* Co at the coincidence interface of Ru(0001) with two sheets of graphene, one solute atom per 0.82 nm², matched at 13:16 surface cells, rotated by 13.9°, graphene strained by -1% and -1%: r2SCAN+rVV10 (remark: not checked against measurements; an idealized interface, with no sites tried inside the graphene) E$_{seg}$^FS, solute from a bulk substitutional site in Ru to the Ru fracture surface (negative = binding) -0.47 eV
* interfacial P at coincident Ru(0001)/3C-SiC(111) (Si-terminated), Γ = 1/0.76 atoms/nm², 4:3 interface supercell, twisted by 30°, SiC lattice strained 1.4% and 1.4%: r2SCAN meta-GGA (remark: not checked against measurements; an idealized interface, with no sites tried inside the SiC; includes a transfer of charge that parted faces wouldn't have) E$_{seg}$,FS (solute, bulk Ru substitutional site to SiC fracture surface, negative if bound) -2.36 eV
* P-doped (11$\bar{2}$4)[1$\bar{1}$00] symmetric tilt GB in hcp Ru, solute concentration at the boundary of 1 atom/0.65 nm²: r2SCAN meta-GGA (remark: not checked against measurements; the host has moments that may be an artifact) surface segregation energy from a substitutional site in bulk Ru, solute at its most stable site on either fracture surface (negative if bound) -3.42 eV
* Mo at the coincidence interface of Ru(0001) with bcc Ta(110), one solute atom per 0.76 nm², matched at 6:5 surface cells, rotated by 19.5°, Ta strained by 0.2% and -1.8%: r2SCAN meta-GGA (remark: not checked against measurements; an idealized interface, with no sites tried inside the Ta; the conductor would break within itself first) E$_{seg}$^FS, solute from a bulk substitutional site in Ru to the Ru fracture surface (negative = binding) -0.37 eV
* S at the coincidence-site-lattice interface Ru(0001)/β-Si$_3$N$_4$(0001), Γ = 1/1.58 atoms/nm², 25:3 interface supercell, twisted by 30°, Si$_3$N$_4$ lattice strained 2.6% and 2.6%: r2SCAN meta-GGA (remark: not checked against measurements; an idealized interface, with no sites tried inside the Si3N4; includes a transfer of charge that parted faces wouldn't have) E$_{seg}$,FS (solute, bulk Ru substitutional site to Si$_3$N$_4$ fracture surface, negative if bound) -2.27 eV
* W at the Ru(0001)/TiN(111) coincidence interface with N-terminated TiN, Γ = 1/1.01 atoms/nm², 16:13 interface supercell, twisted by 13.9°, TiN lattice strained 0.3% and 0.3%: r2SCAN meta-GGA (remark: not checked against measurements; an idealized interface, with no sites tried inside the TiN) E$_{seg}$,FS (solute, bulk Ru substitutional site to TiN fracture surface, negative if bound) -0.22 eV
* Ta at the coincidence interface of Ru(0001) with O-terminated α-quartz SiO2(0001), one solute atom per 0.82 nm², matched at 13:4 surface cells, rotated by 13.9°, SiO2 strained by -0.9% and -0.9%: r2SCAN meta-GGA (remark: not checked against measurements; an idealized interface, with no sites tried inside the SiO2; a lower, rearranged form isn't counted; the fracture surfaces are metastable; the bare oxygen-rich face may have a lower form) E$_{seg}$^FS, solute from a bulk substitutional site in Ru to the Ru fracture surface (negative = binding) -0.43 eV
* Mo at the coincidence interface of Ru(0001) with Al-terminated α-Al2O3(0001), Γ = 1/0.76 atoms/nm², 3:1 interface supercell, twisted by 30°, Al$_2$O$_3$ lattice strained -1.6% and -1.6%: r2SCAN meta-GGA (remark: not checked against measurements; an idealized interface, with no sites tried inside the Al2O3; the cell's two interfaces act on each other across the thin layer) E$_{seg}$^FS, solute from a bulk substitutional site in Ru to the Ru fracture surface (negative = binding) -0.34 eV
* Cu at the Ru(0001)/N-terminated wurtzite AlN(000$\bar{1}$) coincidence interface, Γ = 1/0.76 atoms/nm², 4:3 interface supercell, twisted by 30°, AlN lattice strained 0.5% and 0.5%: r2SCAN meta-GGA (remark: not checked against measurements; an idealized interface, with no sites tried inside the AlN) E$_{seg}$^FS, solute from a bulk substitutional site in Ru to the Ru fracture surface (negative = binding) -0.94 eV
* manganese at the coincidence-lattice interface between Ru(0001) and the Ta-terminated (0001) face of WC-type TaN, Γ = 1/1.01 atoms/nm², 16:13 interface supercell, twisted by 13.9°, TaN lattice strained 2.2% and 2.2%: r2SCAN meta-GGA (remark: not checked against measurements; an idealized interface, with no sites tried inside the TaN; the host has moments that may be an artifact; the conductor would break within itself first) E$_{seg}$,FS (solute, bulk Ru substitutional site to TaN fracture surface, negative if bound) -0.28 eV